Relaxed structures from a DFT study of NbCl5 adsorbed on Si-terminated NbSi2(10-12) precovered with 9.8 H per nm²

They can include metastable forms and reference structures, such as a clean host or a free molecule. Learned potentials proposed many of the starting structures, and made any amorphous part.

A slab (Cl5H15Nb28Si60), relaxed in rev-vdW-DF2 with the first 45 atoms held:
108
Lattice="14.3393 0 0 -4.658 10.7008 0 0 0 27.5" pbc="T T F"
Si 10.837 1.617 6
Si 6.56 2.243 6.037
Si -0.275 5.184 6
Si 9.787 5.81 6.037
Si 2.952 8.751 6
Si -1.325 9.377 6.037
Si 13.782 0.504 6.487
Si 2.67 4.071 6.487
Si 5.897 7.638 6.487
Nb 8.364 0.541 6.881
Si 4.105 1.081 6.863
Nb 11.592 4.108 6.881
Si 7.332 4.648 6.863
Nb 0.479 7.674 6.881
Si 10.559 8.215 6.863
Nb 0.284 2.986 7.313
Nb 3.511 6.553 7.313
Nb 6.738 10.12 7.313
Nb 1.702 0.082 7.744
Nb 4.929 3.648 7.744
Nb 8.156 7.215 7.744
Si 9.119 3.031 7.763
Si -1.993 6.598 7.763
Si 1.234 10.165 7.763
Si 12.238 1.901 8.138
Si 1.126 5.468 8.138
Si 4.353 9.035 8.138
Si 6.803 2.023 8.588
Si 2.526 2.649 8.626
Si 10.03 5.59 8.588
Si 5.753 6.216 8.626
Si -1.082 9.157 8.588
Si 8.981 9.783 8.626
Si 9.748 0.911 9.076
Si -1.364 4.478 9.076
Si 1.863 8.045 9.076
Nb 4.331 0.947 9.47
Si 0.071 1.487 9.451
Nb 7.558 4.514 9.47
Si 3.298 5.054 9.451
Nb 10.785 8.081 9.47
Si 6.525 8.621 9.451
Nb 10.589 3.393 9.901
Nb -0.523 6.96 9.901
Nb 2.704 10.526 9.901
Nb 12.002 0.492 10.314
Si 5.113 3.451 10.333
Nb 0.899 4.053 10.329
Nb 4.113 7.619 10.309
Si -2.82 10.59 10.306
Si 8.353 6.998 10.371
Si 8.191 2.284 10.717
Si 11.437 5.842 10.704
Si 0.36 9.394 10.677
Si 9.242 9.573 11.138
Si 2.778 2.448 11.213
Si 12.856 3.045 11.208
Si 5.94 5.958 11.16
Si 1.707 6.637 11.2
Si 4.937 10.173 11.166
Si -2.077 8.468 11.583
Si 5.684 1.36 11.69
Si 8.969 4.842 11.705
Nb 3.54 4.977 11.953
Nb 6.782 8.559 11.998
Nb 0.341 1.345 12.121
Si 10.368 1.908 12.062
Si 2.527 8.998 12.068
Si -0.695 5.339 12.178
Nb 3.338 0.191 12.499
Nb 6.57 3.754 12.536
Nb 9.707 7.397 12.644
Nb 7.949 0.765 12.818
Si 12.018 0.285 12.924
Si 1.251 4.167 12.937
Nb 11.166 4.439 12.906
Si 4.326 7.506 12.896
Nb 0.128 7.979 12.954
Si 7.095 6.352 13.24
Si -3.62 9.74 13.189
H 2.039 1.237 13.315
Si 4.164 2.851 13.268
H 8.271 8.596 13.254
Si -2.184 6.808 13.386
Si 0.984 10.365 13.518
H 0.805 2.789 13.601
Si 12.682 2.392 13.707
Si 8.89 2.969 13.671
H 0.171 0.207 13.849
Si 5.119 9.682 13.806
Si 2.315 6.339 13.866
H -2.243 10.013 14.028
H 4.293 0.458 14.157
H 9.072 0.437 14.283
H 0.863 6.907 14.321
H 6.694 0.443 14.444
H -1.223 7.625 14.406
H 0.775 9.033 14.463
H 3.796 2.696 14.718
Nb 8.614 5.105 14.95
H 13.172 2.442 15.133
Cl 6.525 3.562 15.118
Cl 9.716 7.335 15.234
H 2.624 6.086 15.316
H 5.43 9.423 15.252
Cl 11.031 4.476 15.419
Cl 6.509 6.652 15.358
Cl 8.509 4.935 17.309

A slab (Cl5H15Nb28Si60), relaxed in rev-vdW-DF2 with the first 45 atoms held:
108
Lattice="14.3393 0 0 -4.658 10.7008 0 0 0 27.5" pbc="T T F"
Si 10.837 1.617 6
Si 6.56 2.243 6.037
Si -0.275 5.184 6
Si 9.787 5.81 6.037
Si 2.952 8.751 6
Si -1.325 9.377 6.037
Si 13.782 0.504 6.487
Si 2.67 4.071 6.487
Si 5.897 7.638 6.487
Nb 8.364 0.541 6.881
Si 4.105 1.081 6.863
Nb 11.592 4.108 6.881
Si 7.332 4.648 6.863
Nb 0.479 7.674 6.881
Si 10.559 8.215 6.863
Nb 0.284 2.986 7.313
Nb 3.511 6.553 7.313
Nb 6.738 10.12 7.313
Nb 1.702 0.082 7.744
Nb 4.929 3.648 7.744
Nb 8.156 7.215 7.744
Si 9.119 3.031 7.763
Si -1.993 6.598 7.763
Si 1.234 10.165 7.763
Si 12.238 1.901 8.138
Si 1.126 5.468 8.138
Si 4.353 9.035 8.138
Si 6.803 2.023 8.588
Si 2.526 2.649 8.626
Si 10.03 5.59 8.588
Si 5.753 6.216 8.626
Si -1.082 9.157 8.588
Si 8.981 9.783 8.626
Si 9.748 0.911 9.076
Si -1.364 4.478 9.076
Si 1.863 8.045 9.076
Nb 4.331 0.947 9.47
Si 0.071 1.487 9.451
Nb 7.558 4.514 9.47
Si 3.298 5.054 9.451
Nb 10.785 8.081 9.47
Si 6.525 8.621 9.451
Nb 10.589 3.393 9.901
Nb -0.523 6.96 9.901
Nb 2.704 10.526 9.901
Nb 12.012 0.481 10.315
Si 5.104 3.447 10.341
Nb 0.88 4.072 10.314
Nb 4.13 7.615 10.296
Si -2.811 10.579 10.329
Si 8.342 6.998 10.351
Si 8.231 2.268 10.701
Si 11.45 5.855 10.708
Si 0.313 9.417 10.696
Si 2.7 2.408 11.145
Si 12.821 3.043 11.139
Si 5.991 5.973 11.114
Si 1.736 6.643 11.2
Si 9.251 9.569 11.222
Si 4.948 10.207 11.185
Si 9.009 4.878 11.635
Si 5.731 1.335 11.718
Si -2.223 8.479 11.695
Nb 0.271 1.374 12.05
Nb 6.794 8.546 11.983
Si 10.419 1.894 12.096
Nb 3.523 4.964 12.091
Si 2.517 8.972 12.078
Si -0.652 5.386 12.161
Nb 3.359 0.214 12.453
Nb 6.493 3.821 12.599
Nb 9.698 7.327 12.608
Si 12.201 0.481 12.929
Nb 7.978 0.778 12.916
Si 1.14 3.767 12.888
Nb 11.208 4.421 12.923
Si 4.435 7.803 12.877
Nb 0.087 7.955 12.865
Si 4.088 2.674 13.076
Si 7.162 6.347 13.237
H 5.183 4.988 13.274
H 8.214 8.504 13.279
Si -2.192 6.775 13.425
Si -3.673 9.998 13.399
Si 8.886 3.096 13.549
H 3.782 6.475 13.547
Si 1.008 10.277 13.487
Si -1.129 2.854 13.737
H 0.75 1.012 13.782
Si 1.552 5.938 13.786
Si 5.658 9.969 13.885
H 3.516 1.484 14.018
H -2.093 10.145 13.987
H 1.281 7.61 14.25
H 4.185 10.477 14.278
H 6.688 0.38 14.44
H 8.615 1.742 14.429
H -1.203 7.547 14.442
H -4.114 9.747 14.804
Nb 8.625 5.112 14.999
H -0.955 2.617 15.215
Cl 6.568 3.496 15.194
H 1.873 5.687 15.234
Cl 9.804 7.293 15.198
H 5.934 9.685 15.332
Cl 10.993 4.338 15.435
Cl 6.553 6.668 15.352
Cl 8.535 4.994 17.357

A slab (Cl5H15Nb28Si60), relaxed in rev-vdW-DF2 with the first 45 atoms held:
108
Lattice="14.3393 0 0 -4.658 10.7008 0 0 0 27.5" pbc="T T F"
Si 10.837 1.617 6
Si 6.56 2.243 6.037
Si -0.275 5.184 6
Si 9.787 5.81 6.037
Si 2.952 8.751 6
Si -1.325 9.377 6.037
Si 13.782 0.504 6.487
Si 2.67 4.071 6.487
Si 5.897 7.638 6.487
Nb 8.364 0.541 6.881
Si 4.105 1.081 6.863
Nb 11.592 4.108 6.881
Si 7.332 4.648 6.863
Nb 0.479 7.674 6.881
Si 10.559 8.215 6.863
Nb 0.284 2.986 7.313
Nb 3.511 6.553 7.313
Nb 6.738 10.12 7.313
Nb 1.702 0.082 7.744
Nb 4.929 3.648 7.744
Nb 8.156 7.215 7.744
Si 9.119 3.031 7.763
Si -1.993 6.598 7.763
Si 1.234 10.165 7.763
Si 12.238 1.901 8.138
Si 1.126 5.468 8.138
Si 4.353 9.035 8.138
Si 6.803 2.023 8.588
Si 2.526 2.649 8.626
Si 10.03 5.59 8.588
Si 5.753 6.216 8.626
Si -1.082 9.157 8.588
Si 8.981 9.783 8.626
Si 9.748 0.911 9.076
Si -1.364 4.478 9.076
Si 1.863 8.045 9.076
Nb 4.331 0.947 9.47
Si 0.071 1.487 9.451
Nb 7.558 4.514 9.47
Si 3.298 5.054 9.451
Nb 10.785 8.081 9.47
Si 6.525 8.621 9.451
Nb 10.589 3.393 9.901
Nb -0.523 6.96 9.901
Nb 2.704 10.526 9.901
Nb 12.011 0.5 10.296
Si 5.122 3.432 10.322
Nb 0.883 4.057 10.314
Nb 4.114 7.604 10.3
Si -2.789 10.572 10.329
Si 8.325 7.022 10.385
Si 8.224 2.272 10.726
Si 11.444 5.859 10.703
Si 0.318 9.402 10.696
Si 2.744 2.416 11.132
Si 12.82 3.033 11.124
Si 5.904 5.93 11.206
Si 1.71 6.593 11.177
Si 9.256 9.601 11.198
Si 4.943 10.175 11.201
Si 9.021 4.882 11.629
Si 5.771 1.261 11.676
Si -2.189 8.484 11.684
Nb 0.362 1.409 12.004
Si 2.518 8.951 12.032
Si 10.466 1.827 12.098
Nb 3.445 4.888 12.107
Si -0.719 5.417 12.112
Nb 6.755 8.575 12.095
Nb 3.338 0.226 12.499
Nb 6.617 3.709 12.493
Nb 9.727 7.365 12.617
Si 4.246 7.278 12.847
Si 12.38 0.431 12.884
Nb 7.996 0.723 12.908
Si 0.979 3.817 12.911
Nb 11.201 4.43 12.909
Nb 0.113 7.932 12.86
Si 4.25 2.679 13.018
Si 7.137 6.327 13.241
H 8.302 8.545 13.238
H 1.509 2.156 13.338
Si -2.191 6.793 13.438
Si -3.691 9.948 13.375
Si 8.952 3.045 13.539
Si 1.01 10.248 13.494
Si 13.076 2.748 13.707
H 3.604 3.991 13.827
Si 1.716 5.992 13.803
H 6.45 9.29 13.888
H 3.686 1.554 14.04
Si 4.837 9.195 13.983
H -2.124 10.107 14.011
H 9.146 0.043 14.254
H 1.319 7.616 14.254
H 6.715 0.318 14.449
H 8.639 1.7 14.416
H -1.19 7.535 14.45
H -4.222 9.936 14.778
Nb 8.625 5.08 14.947
Cl 6.537 3.448 15.071
H -1.01 2.505 15.174
Cl 9.739 7.299 15.204
H 1.972 5.718 15.26
Cl 11.026 4.412 15.422
Cl 6.497 6.54 15.361
H 4.805 8.901 15.454
Cl 8.505 4.891 17.301

A slab (Cl5H15Nb28Si60), relaxed in rev-vdW-DF2 with the first 45 atoms held:
108
Lattice="14.3393 0 0 -4.658 10.7008 0 0 0 27.5" pbc="T T F"
Si 10.837 1.617 6
Si 6.56 2.243 6.037
Si -0.275 5.184 6
Si 9.787 5.81 6.037
Si 2.952 8.751 6
Si -1.325 9.377 6.037
Si 13.782 0.504 6.487
Si 2.67 4.071 6.487
Si 5.897 7.638 6.487
Nb 8.364 0.541 6.881
Si 4.105 1.081 6.863
Nb 11.592 4.108 6.881
Si 7.332 4.648 6.863
Nb 0.479 7.674 6.881
Si 10.559 8.215 6.863
Nb 0.284 2.986 7.313
Nb 3.511 6.553 7.313
Nb 6.738 10.12 7.313
Nb 1.702 0.082 7.744
Nb 4.929 3.648 7.744
Nb 8.156 7.215 7.744
Si 9.119 3.031 7.763
Si -1.993 6.598 7.763
Si 1.234 10.165 7.763
Si 12.238 1.901 8.138
Si 1.126 5.468 8.138
Si 4.353 9.035 8.138
Si 6.803 2.023 8.588
Si 2.526 2.649 8.626
Si 10.03 5.59 8.588
Si 5.753 6.216 8.626
Si -1.082 9.157 8.588
Si 8.981 9.783 8.626
Si 9.748 0.911 9.076
Si -1.364 4.478 9.076
Si 1.863 8.045 9.076
Nb 4.331 0.947 9.47
Si 0.071 1.487 9.451
Nb 7.558 4.514 9.47
Si 3.298 5.054 9.451
Nb 10.785 8.081 9.47
Si 6.525 8.621 9.451
Nb 10.589 3.393 9.901
Nb -0.523 6.96 9.901
Nb 2.704 10.526 9.901
Nb 12.016 0.496 10.305
Si 5.117 3.453 10.332
Nb 0.899 4.057 10.321
Nb 4.121 7.631 10.314
Si -2.806 10.585 10.302
Si 8.335 6.993 10.372
Si 8.193 2.283 10.723
Si 11.43 5.852 10.705
Si 0.344 9.398 10.687
Si 12.828 3.049 11.145
Si 2.801 2.449 11.201
Si 5.93 5.952 11.164
Si 1.707 6.634 11.206
Si 9.241 9.58 11.203
Si 4.954 10.206 11.202
Si -2.141 8.47 11.646
Si 5.657 1.368 11.703
Si 8.992 4.827 11.705
Nb 0.386 1.411 12.002
Nb 3.503 4.96 11.951
Nb 6.786 8.579 12.019
Si 10.4 1.864 12.106
Si -0.688 5.396 12.077
Si 2.525 8.991 12.055
Nb 3.298 0.193 12.517
Nb 6.576 3.747 12.532
Nb 9.73 7.336 12.605
Nb 7.925 0.75 12.819
Si 12.373 0.673 12.887
Si 1.079 3.954 12.94
Nb 11.234 4.413 12.914
Si 4.286 7.347 12.894
Nb 0.12 7.968 12.932
Si 7.12 6.35 13.223
H 1.824 1.224 13.341
Si 4.157 2.866 13.273
H 8.198 8.303 13.308
Si -3.746 9.853 13.332
Si -2.164 6.764 13.392
H 7.124 10.014 13.53
Si 0.958 10.369 13.504
Si 8.901 2.936 13.669
Si -1.045 2.904 13.768
Si 4.812 9.437 13.795
Si 2.15 5.943 13.915
H -2.187 9.949 13.953
H 4.258 0.418 14.171
H 9.087 0.376 14.233
H 1.065 7.045 14.31
H -1.197 7.57 14.415
H 0.77 9.025 14.429
H 6.665 0.424 14.451
H 3.785 2.637 14.714
H -4.315 10.03 14.71
Nb 8.655 5.087 14.911
Cl 6.533 3.579 15.11
H -0.864 2.63 15.239
Cl 9.828 7.287 15.179
H 5.22 9.275 15.232
Cl 6.591 6.671 15.345
Cl 11.038 4.379 15.408
H 2.459 5.712 15.367
Cl 8.554 4.945 17.279

A slab (Cl5H15Nb28Si60, net moment 0.3 μB), relaxed in rev-vdW-DF2 with the first 45 atoms held:
108
Lattice="14.3393 0 0 -4.658 10.7008 0 0 0 27.5" pbc="T T F"
Si 10.837 1.617 6
Si 6.56 2.243 6.037
Si -0.275 5.184 6
Si 9.787 5.81 6.037
Si 2.952 8.751 6
Si -1.325 9.377 6.037
Si 13.782 0.504 6.487
Si 2.67 4.071 6.487
Si 5.897 7.638 6.487
Nb 8.364 0.541 6.881
Si 4.105 1.081 6.863
Nb 11.592 4.108 6.881
Si 7.332 4.648 6.863
Nb 0.479 7.674 6.881
Si 10.559 8.215 6.863
Nb 0.284 2.986 7.313
Nb 3.511 6.553 7.313
Nb 6.738 10.12 7.313
Nb 1.702 0.082 7.744
Nb 4.929 3.648 7.744
Nb 8.156 7.215 7.744
Si 9.119 3.031 7.763
Si -1.993 6.598 7.763
Si 1.234 10.165 7.763
Si 12.238 1.901 8.138
Si 1.126 5.468 8.138
Si 4.353 9.035 8.138
Si 6.803 2.023 8.588
Si 2.526 2.649 8.626
Si 10.03 5.59 8.588
Si 5.753 6.216 8.626
Si -1.082 9.157 8.588
Si 8.981 9.783 8.626
Si 9.748 0.911 9.076
Si -1.364 4.478 9.076
Si 1.863 8.045 9.076
Nb 4.331 0.947 9.47
Si 0.071 1.487 9.451
Nb 7.558 4.514 9.47
Si 3.298 5.054 9.451
Nb 10.785 8.081 9.47
Si 6.525 8.621 9.451
Nb 10.589 3.393 9.901
Nb -0.523 6.96 9.901
Nb 2.704 10.526 9.901
Nb 11.999 0.493 10.307
Si 5.083 3.434 10.331
Nb 0.893 4.059 10.299
Si 8.308 7.016 10.329
Nb 4.114 7.626 10.282
Si -2.817 10.564 10.328
Si 8.22 2.287 10.692
Si 11.456 5.86 10.705
Si 0.329 9.427 10.699
Si 2.711 2.412 11.208
Si 12.84 3.054 11.192
Si 5.927 6.004 11.232
Si 1.724 6.617 11.185
Si 9.166 9.554 11.209
Si 4.964 10.194 11.183
Si 8.967 4.882 11.647
Si 5.684 1.347 11.727
Si -2.188 8.461 11.683
Nb 0.278 1.356 12.006
Nb 3.5 4.933 12.03
Si 10.475 1.845 12.127
Si -0.638 5.411 12.135
Nb 6.714 8.478 12.087
Si 2.558 9.001 12.113
Nb 6.595 3.812 12.448
Nb 3.326 0.207 12.499
Nb 9.826 7.356 12.49
Nb 0.102 7.958 12.844
Si 12.226 0.197 12.923
Nb 7.964 0.831 12.854
Si 1.126 3.741 12.908
Nb 11.22 4.39 12.854
Si 4.252 7.335 12.876
Si 4.171 2.741 13.156
Si 7.518 6.278 13.152
Si -3.677 9.914 13.199
Si 8.917 3.162 13.474
Si -2.185 6.722 13.502
Si 1.003 10.292 13.516
Si 1.701 5.959 13.748
Si 12.861 2.362 13.781
H 6.839 7.634 13.83
Si 4.892 9.507 13.756
H 3.52 1.52 14.016
H 8.927 6.507 14.025
H -2.159 9.993 13.991
H 6.865 5.172 14.104
H 10.058 8.695 14.054
H 9.142 0.399 14.242
H 1.281 7.545 14.231
H 12.371 3.916 14.256
H 6.703 0.403 14.443
H 9.938 3.963 14.438
H -1.165 7.525 14.449
H 13.133 2.104 15.237
H 1.969 5.696 15.205
H 5.095 9.212 15.217
Cl 1.882 2.831 16.172
Cl 4.974 2.091 16.583
Cl -3.654 10.482 16.624
Cl -0.538 9.707 16.691
Nb 2.963 0.991 17.106
Cl 2.842 1.241 19.339

A slab (Cl5H15Nb28Si60), relaxed in rev-vdW-DF2 with the first 45 atoms held:
108
Lattice="14.3393 0 0 -4.658 10.7008 0 0 0 27.5" pbc="T T F"
Si 10.837 1.617 6
Si 6.56 2.243 6.037
Si -0.275 5.184 6
Si 9.787 5.81 6.037
Si 2.952 8.751 6
Si -1.325 9.377 6.037
Si 13.782 0.504 6.487
Si 2.67 4.071 6.487
Si 5.897 7.638 6.487
Nb 8.364 0.541 6.881
Si 4.105 1.081 6.863
Nb 11.592 4.108 6.881
Si 7.332 4.648 6.863
Nb 0.479 7.674 6.881
Si 10.559 8.215 6.863
Nb 0.284 2.986 7.313
Nb 3.511 6.553 7.313
Nb 6.738 10.12 7.313
Nb 1.702 0.082 7.744
Nb 4.929 3.648 7.744
Nb 8.156 7.215 7.744
Si 9.119 3.031 7.763
Si -1.993 6.598 7.763
Si 1.234 10.165 7.763
Si 12.238 1.901 8.138
Si 1.126 5.468 8.138
Si 4.353 9.035 8.138
Si 6.803 2.023 8.588
Si 2.526 2.649 8.626
Si 10.03 5.59 8.588
Si 5.753 6.216 8.626
Si -1.082 9.157 8.588
Si 8.981 9.783 8.626
Si 9.748 0.911 9.076
Si -1.364 4.478 9.076
Si 1.863 8.045 9.076
Nb 4.331 0.947 9.47
Si 0.071 1.487 9.451
Nb 7.558 4.514 9.47
Si 3.298 5.054 9.451
Nb 10.785 8.081 9.47
Si 6.525 8.621 9.451
Nb 10.589 3.393 9.901
Nb -0.523 6.96 9.901
Nb 2.704 10.526 9.901
Nb 12 0.485 10.311
Si 5.102 3.442 10.317
Nb 0.889 4.049 10.335
Si 8.325 7.016 10.327
Nb 4.108 7.621 10.311
Si -2.791 10.569 10.326
Si 8.246 2.251 10.684
Si 11.449 5.853 10.713
Si 0.332 9.42 10.74
Si 4.942 10.138 11.107
Si 2.756 2.433 11.162
Si 12.839 3.05 11.229
Si 5.947 5.986 11.206
Si 1.724 6.617 11.165
Si 9.17 9.57 11.224
Si -2.093 8.458 11.6
Si 5.808 1.318 11.664
Si 8.998 4.881 11.653
Si 10.436 1.794 12.047
Nb 0.349 1.36 12.107
Nb 3.526 4.928 12.058
Si -0.707 5.423 12.065
Nb 6.717 8.477 12.077
Si 2.512 8.944 12.073
Nb 3.393 0.254 12.5
Nb 9.861 7.373 12.504
Nb 6.625 3.864 12.657
Si 12.103 0.212 12.937
Nb 8.05 0.802 12.885
Si 1.049 3.945 12.938
Nb 0.12 7.933 12.922
Nb 11.233 4.376 12.956
Si 4.233 7.426 12.977
Si 4.295 2.72 13.109
Si 7.521 6.327 13.136
Si -3.543 9.823 13.127
Si 8.963 3.149 13.428
H 1.331 2.395 13.457
Si -2.17 6.745 13.542
Si 5.141 9.768 13.644
Si 0.991 10.39 13.572
Si 1.823 6.109 13.705
H 0.357 0.449 13.802
H 3.611 4.068 13.795
H 6.89 7.708 13.82
Si 12.887 2.22 13.855
H 3.567 1.629 14.047
H 8.933 6.497 14.027
H -2.159 10.044 14.025
H 5.639 2.988 14.077
H 6.598 5.353 14.059
H 10.069 8.732 14.057
H 7.67 3.733 14.254
H 11.891 3.369 14.379
H 9.95 3.918 14.442
H 11.99 5.347 14.437
Nb 2.583 9.056 15.013
H 13.408 2.124 15.263
Cl 7.621 0.883 15.388
Cl 0.147 8.38 15.415
Cl 2.617 6.4 15.734
Cl 5.183 9.28 15.77
Cl 2.447 9.165 17.399

A slab (H15Nb27Si60), relaxed in rev-vdW-DF2 with the first 45 atoms held:
102
Lattice="14.3393 0 0 -4.658 10.7008 0 0 0 27.5" pbc="T T F"
Si 10.837 1.617 6
Si 6.56 2.243 6.037
Si -0.275 5.184 6
Si 9.787 5.81 6.037
Si 2.952 8.751 6
Si -1.325 9.377 6.037
Si 13.782 0.504 6.487
Si 2.67 4.071 6.487
Si 5.897 7.638 6.487
Nb 8.364 0.541 6.881
Si 4.105 1.081 6.863
Nb 11.592 4.108 6.881
Si 7.332 4.648 6.863
Nb 0.479 7.674 6.881
Si 10.559 8.215 6.863
Nb 0.284 2.986 7.313
Nb 3.511 6.553 7.313
Nb 6.738 10.12 7.313
Nb 1.702 0.082 7.744
Nb 4.929 3.648 7.744
Nb 8.156 7.215 7.744
Si 9.119 3.031 7.763
Si -1.993 6.598 7.763
Si 1.234 10.165 7.763
Si 12.238 1.901 8.138
Si 1.126 5.468 8.138
Si 4.353 9.035 8.138
Si 6.803 2.023 8.588
Si 2.526 2.649 8.626
Si 10.03 5.59 8.588
Si 5.753 6.216 8.626
Si -1.082 9.157 8.588
Si 8.981 9.783 8.626
Si 9.748 0.911 9.076
Si -1.364 4.478 9.076
Si 1.863 8.045 9.076
Nb 4.331 0.947 9.47
Si 0.071 1.487 9.451
Nb 7.558 4.514 9.47
Si 3.298 5.054 9.451
Nb 10.785 8.081 9.47
Si 6.525 8.621 9.451
Nb 10.589 3.393 9.901
Nb -0.523 6.96 9.901
Nb 2.704 10.526 9.901
Nb 11.998 0.491 10.327
Si 5.076 3.443 10.322
Nb 0.889 4.062 10.313
Si 8.323 6.988 10.31
Nb 4.122 7.61 10.295
Si -2.814 10.574 10.339
Si 8.216 2.283 10.716
Si 11.444 5.852 10.698
Si 0.326 9.421 10.697
Si 2.704 2.417 11.205
Si 12.837 3.046 11.154
Si 6.021 6.026 11.164
Si 1.734 6.636 11.209
Si 9.247 9.608 11.186
Si 4.961 10.194 11.205
Si 8.966 4.908 11.646
Si 5.741 1.331 11.699
Si -2.202 8.445 11.691
Nb 0.263 1.367 12.075
Si 10.361 1.935 12.101
Nb 3.528 4.952 12.096
Nb 6.822 8.486 12.054
Si 2.556 8.983 12.116
Si -0.699 5.429 12.161
Nb 3.368 0.204 12.446
Nb 9.716 7.375 12.42
Nb 6.518 3.81 12.456
Nb 11.197 4.395 12.821
Si 12.178 0.559 12.942
Nb 7.982 0.864 12.949
Si 1.065 3.769 12.901
Si 4.458 7.747 12.883
Nb 0.075 7.96 12.859
Si 4.168 2.656 13.124
H 5.231 5.014 13.117
Si 7.459 6.122 13.195
H 8.376 8.592 13.224
Si -3.663 9.916 13.371
H 3.742 6.435 13.538
Si -2.302 6.755 13.524
Si 1.03 10.285 13.475
Si 8.889 3.393 13.683
H 0.701 0.879 13.808
Si -1.231 2.869 13.849
Si 1.526 5.92 13.782
Si 5.666 10.026 13.883
H 3.514 1.453 14.007
H -2.107 10.123 13.971
H 1.209 7.572 14.281
H 4.2 10.553 14.304
H 6.662 0.446 14.449
H 8.686 1.895 14.402
H -1.205 7.56 14.409
H -4.092 9.512 14.759
H 1.879 5.687 15.227
H -0.865 2.52 15.277
H 5.936 9.702 15.327
